Simulation summary

We ran PBE0-D3(BJ) on the gas-phase reaction MoOF4 + SiH4 → Mo(O)HF3 + SiH3F (remark: not checked against measurements) and found that its reaction enthalpy at 298 K is -1.2 kJ/mol and its reaction entropy at 298 K and 1 bar is 29 J/(mol K).
When a surface Ti atom (bonded to 5 N, and to Cl of the adsorbate; 0.1 Å above the adsorbate-free surface's top heavy atom) beside reacted HCl (split into Cl (on Ti) and H (on Ti)) on bare TiN(100) (coverage 0.86 per nm²) is calculated with r²SCAN ΔSCF on r²SCAN+rVV10 geometries (remark: its lab check passed, but had no case like this; its calibration, in a metal, may not carry over; other products may be lower), the core-level Ti 2p3/2 binding energy (from the Fermi level, calibrated to one measured line) is 455.31 eV.
We ran rev-vdW-DF2 on Mo(PhEt) adsorbed on Mo(321) (PhEt: ethylbenzene) and found that its net Bader charge on the adsorbate is -1.24 e, its work function change on adsorption (one adsorbate per 1.11 nm²) is -0.78 eV and its highest harmonic wavenumber of the adsorbate is 3076 cm-1.
When YCu (space group Pm-3m) (r2SCAN structure) is calculated with r²SCAN + Boltzmann transport with a constant mean free path (remark: this method missed its lab check), the apparent carrier density from the size of the mean Hall coefficient at 295 K is 5.27 ×10²² cm⁻³ and the Hall mobility at 295 K per nm of mean free path is 1.05 cm²/(V s).
We ran r²SCAN ΔSCF on r²SCAN+rVV10 geometries on a surface Hf atom (bonded to 5 F, and to F of the adsorbate; 0.1 Å above the adsorbate-free surface's top heavy atom) beside reacted F2 (split into 2 × F (on Hf)) on fluorinated monoclinic HfO2(-111), with 18.3 F per nm² (coverage 0.76 per nm²) (remark: its lab check passed, but had no case like this; the surface is metastable, as it has a lower form; other products may be lower; less sure for a transition metal in a compound) and found that its core-level Hf 4f7/2 binding-energy shift (relative to the substrate's own line) is 2.12 eV, its initial-state part of the Hf 4f7/2 shift (relative to the substrate's own line) is 0.94 eV and its final-state (screening) part of the Hf 4f7/2 shift (relative to the substrate's own line) is 1.18 eV.
When the reaction Hf(MeCp)2Me2 → C14H19Hf* + H* (by C-H scission; Hf(MeCp)2Me2 = dimethylbis(methylcyclopentadienyl)hafnium) at a full inhibitor layer of aniline (bound by aniline → C6H6N* + ½ H2; 2.0 per nm²) on bare W(110) (1.48 nm² cell) is calculated with r²SCAN+rVV10 (remark: an unconfirmed saddle), the reacting C-H distance at the transition state is 1.42 Å, the reacting H-W distance at the transition state is 1.85 Å and the reacting C-W distance at the transition state is 2.39 Å.
We ran PBEsol on r²SCAN geometries on the prismatic-plane stacking fault on (11-20) in ZnS (zinc sulfide) (space group P6_3mc) (R = 1/2[1-101]) (remark: not checked against measurements) and found that its fault energy is 370 mJ/m².
When one N2 molecule in carbon-doped oxide (SiCOH) with one CH3 per Si (amorphous Si22C22O33H66 model) (single-cell bottleneck, center-to-nearest-atom distance 1.95 Å in the pristine glass, closest approach 2.54 Å between N and H) is calculated with transition-state theory on r²SCAN+rVV10 (remark: not checked against measurements; the glass is a bond-switching model; the top is approximate, as no saddle converged; uncertain by an order of magnitude or more; a real film may be far more permeable), the log10 of the permeability in mol/(m s Pa) (that cell's, dilute gas, 25 °C) is -16.1, the log10 of the permeability in mol/(m s Pa) (that cell's, dilute gas, 200 °C) is -15.3 and the log10 of the permeability in mol/(m s Pa) (that cell's, dilute gas, 400 °C) is -14.8.